one-shot HSE06 on r²SCAN+rVV10 orbitals and geometries run on vacuum-separated Hf0.5Zr0.5O2 (100) slab containing 6 cation planes and constructed from the non-centrosymmetric orthorhombic structure (space group Pca2_1), polarization along c, alternating Hf and Zr planes, 2 O per 26 Å² cell on each surface replaced by 2 F each (remark: not checked against measurements; the k-mesh can miss a band edge) finished: depth of the bulk conduction band minimum below the vacuum level of the positive polar face = 4.40 eV, E_vac − E_CBM(bulk) at the negative polar face = 4.51 eV
one-shot HSE06 on r²SCAN+rVV10 orbitals and geometries run on free-standing (001) slab of monoclinic (P21/c) HfO2 with 6 cation layers, both in-plane lattice parameters strained by -3%, bare faces (remark: not checked against measurements; the k-mesh can miss a band edge) finished: bulk-referenced electron affinity (average of the two surfaces) = 2.94 eV
one-shot HSE06 on r²SCAN+rVV10 orbitals and geometries run on freestanding (100)-oriented rutile TiO2 (P42/mnm) film 6 cation layers thick, relaxed in-plane lattice parameters, as-cut surface areas, clean surfaces (remark: not checked against measurements; one-shot gaps come out too wide in this compound; the k-mesh can miss a band edge) finished: mean electron affinity of the two faces = 4.50 eV, computed bandgap (counting any surface states) = 4.18 eV
r²SCAN+rVV10 run on vacuum-separated ZrO2 (010) slab containing 5 cation planes and constructed from the non-centrosymmetric orthorhombic structure (space group Pca2_1), polar axis ∥ c, adsorbate-free (remark: not checked against measurements; it may have no barrier to the lower form; only metastable; the k-mesh can miss a band edge) finished: depth of the bulk conduction band minimum below the higher of the two surface vacuum levels = 3.30 eV, χ (bulk CBM, lower-E_vac side) = 3.24 eV